{"formula": "monoclinic Ca3GdTi4O12", "sg": "Pm", "xc": "r2SCAN+U", "E_f [eV/atom]": -3.5}